First-principles data

formula  symmetry  case  functional  remark  result
Nb3Rh7  P-1  -  GGA-PBEsol  -  average DOS within approximately ±0.4 eV of the Fermi level 0.677 states/eV per atom
CaInGe  P63/mmc  neutral Ca-on-In antisite, 36-atom cell  r²SCAN  -  mean outward NN displacement Δr around the defect -0.046 angstrom; maximum host-atom displacement 0.398 angstrom
LiC2HO2  P-1  As substituting for O (site 2 of 2), 1 in 16  r²SCAN  -  lattice parameter a 3.454 angstrom; lattice constant b 5.078 angstrom; unit-cell edge length c 7.548 angstrom; mean shortest interatomic distance from the doping site 1.873 angstrom; relative change in volume per atom 7.607 %
wurtz-stannite Ag2CdGeS4  -  vanadium substituting for Ag, substitution level 1/8  BEEF-vdW  doubtful: it includes the strain energy of another functional's geometry  ΔE_sub 0.49 eV
Nb3WS8  Cm  Ta substituting for Nb (site 3 of 3), 1 in 12  HSEsol  -  average DOS within approximately ±0.4 eV of the Fermi level 0.448 states/eV per atom
La1 Pt4 Si4 Th1  C2/m, no. 12  As substituting for Si (site 2 of 2), substitution level 1/12  r²SCAN+SOC  doubtful: it includes the strain energy of another functional's geometry  ΔE_sub -0.35 eV
Ge2 Ta1  P3212, no. 153  Pb substituting for Ge, substitution level 1/18  AM05  doubtful: it includes the strain energy of another functional's geometry  ΔE_sub 2.07 eV
Ni1 Pt8  I4/mmm, no. 139  (100)-oriented surface, 16.5 Å thick film  r²SCAN  -  calculated electronic band gap 0.00 eV
Co5 Se8  I-4m2, no. 119  neutral Se self-interstitial, cobalt-rich, 26 atoms/cell  GGA-PBEsol  doubtful: the cell isn't fully relaxed  formation energy E_f 2.52 eV
Co3 Fe3 Ga2  Pmmm, no. 47  neutral antisite Ga on the Fe sublattice (next to 6 Co and 2 Fe), 32-site supercell  GGA-PBEsol  -  average DOS within approximately ±0.4 eV of the Fermi level 0.768 states/eV per atom; degree of spin polarisation around EF -10.99 %; cell spin magnetic moment 33.39 μB; largest local spin magnetic moment μ_spin 2.690 μB
FeCo5  P4/mmm  (110) surface, 6.9 Å film  GGA-PBEsol  -  nearest-neighbor distance averaged over all atoms 2.409 angstrom; slab thickness d between the centres of the outermost atoms 5.290 angstrom; minimum atomic pair distance r_min 2.390 angstrom
As7 Ga2 In5  R3m, no. 160  -  r²SCAN  -  lattice parameter a 4.233 angstrom; unit-cell edge length c 72.74 angstrom
stannite Cu2CdGeSe4  I-42m, no. 121  Sn substituting for Se, substitution level 1/16  MS-PBEl  doubtful: it includes the strain energy of another functional's geometry  ΔE_sub 1.79 eV
Mg2 Ti1 Zr2  I4/mmm, no. 139  neutral Zr self-interstitial, pure-element reservoirs, 65-atom supercell  PET-OMat-S (machine-learned potential)  -  formation energy E_f 2.78 eV
CaTlI3  -  Hg substituting for Tl in a sheet, 1 in 6  HSE12  doubtful  E_vac − E_VBM 5.79 eV
Ag2 Ge1 Mg1 Te4  I-42m, no. 121  neutral antisite Mg on the Ag sublattice, 32-site supercell  MS2  -  calculated largest Eg near the Fermi energy 0.454 eV; calculated highest occupied to lowest unoccupied eigenvalue gap 0.000 eV